Computed values

Compound	Space group	Theory	Rms displacement along one axis at 0 K (Cs) [Å]	Rms displacement along one axis at 0 K (Ag) [Å]	Rms displacement along one axis at 0 K (I) [Å]
CsAg2I3	Pnma	r2SCAN+rVV10	0.058	0.057	0.053